Calculated properties

At the PET-OMat-S+D3(BJ) (machine-learned potential) level, Hg₃S₄Se₂Zn₃ [P3m1] shows a shear modulus (VRH average) of 19.33 GPa, an E_VRH of 52.32 GPa, a C11 of 81.63 GPa, a C12 of 45.23 GPa, a C13 of 43.44 GPa and a C33 of 111.1 GPa.
At the SevenNet-l3i5 (machine-learned potential) level, cesium strontium fluoride (Cs₂SrF₄) [I4/mmm] shows a shear modulus (VRH average) of 13.87 GPa, an E_VRH of 35.57 GPa, a C11 of 62.10 GPa, a C12 of 8.19 GPa, a C13 of 13.36 GPa and a C33 of 51.16 GPa.
At the r²SCAN level, Ag₂HgSe₂SnTe₂ [C2] shows a shear modulus (VRH average) of 13.00 GPa, an E_VRH of 35.35 GPa, a ν (Hill average) of 0.360, a polycrystalline longitudinal elastic wave velocity v_l of 3.055 km/s, a S-wave velocity of the polycrystalline material of 1.429 km/s and a θ_D from elastic constants of 152.6 K.
At the PBEsol level, ordered AgBr₀.₅I₀.₅ [P4/mmm] shows a shear modulus (VRH average) of 12.57 GPa, an E_VRH of 34.79 GPa, a C11 of 64.66 GPa, a C12 of 46.03 GPa and a C13 of 35.64 GPa.
At the SevenNet-0 (machine-learned potential) level, hafnium copper silicide (HfCuSi) [P6₃/mmc] shows a shear modulus (VRH average) of 45.13 GPa, an E_VRH of 121.9 GPa, a C11 of 204.3 GPa, a C12 of 106.4 GPa, a C13 of 113.6 GPa and a C33 of 156.3 GPa.
At the PET-OMat-S (machine-learned potential) level, MoMnGaC [P-3m1] shows a shear modulus (VRH average) of 86.80 GPa, an E_VRH of 224.5 GPa, a C11 of 279.0 GPa, a C12 of 100.6 GPa, a C13 of 150.8 GPa and a C33 of 273.7 GPa.
According to PET-MAD-S 1.6 (machine-learned potential), lead niobium sulfide (PbNbS₃) [Pm3̄m] has a shear modulus (VRH average) of 24.49 GPa, an E_VRH of 67.73 GPa, a C11 of 149.1 GPa, a C12 of 69.73 GPa, a C44 of 17.55 GPa and a ν (Hill average) of 0.383.
At the Stillinger-Weber (force field) level, Cd₃S₃Te₄Zn₄ [R3m] shows a shear modulus (VRH average) of 27.24 GPa, an E_VRH of 72.06 GPa, a C11 of 110.3 GPa, a C12 of 51.79 GPa, a C13 of 44.85 GPa and a C33 of 106.0 GPa.
At the SevenNet-l3i5 (machine-learned potential) level, intermetallic VZnCd₂Al₃ [C2/m] shows a shear modulus (VRH average) of 42.20 GPa, an E_VRH of 110.8 GPa, a ν (Hill average) of 0.313, a polycrystalline longitudinal elastic wave velocity v_l of 5.299 km/s, a S-wave velocity of the polycrystalline material of 2.764 km/s and a θ_D from elastic constants of 350.5 K.
According to PET-OMat-S (machine-learned potential), gallium vanadate [C2/m] has a shear modulus (VRH average) of 51.19 GPa, an E_VRH of 135.4 GPa, a ν (Hill average) of 0.323, a polycrystalline longitudinal elastic wave velocity v_l of 6.742 km/s, a S-wave velocity of the polycrystalline material of 3.449 km/s and a θ_D from elastic constants of 504.2 K.
At the SevenNet-0 (machine-learned potential) level, La2Ir4GaGe3 [P-4m2] shows a shear modulus (VRH average) of 20.98 GPa, an E_VRH of 59.74 GPa, a C11 of 153.6 GPa, a C12 of 108.1 GPa, a C13 of 124.0 GPa and a C33 of 167.8 GPa.
At the PET-OMAD-S (machine-learned potential) level, zirconium gallium nitride (Zr₃GaN) [Cmcm] shows a shear modulus (VRH average) of 78.59 GPa, an E_VRH of 196.6 GPa, a ν (Hill average) of 0.251, a polycrystalline longitudinal elastic wave velocity v_l of 5.772 km/s, a S-wave velocity of the polycrystalline material of 3.328 km/s and a θ_D from elastic constants of 430.1 K.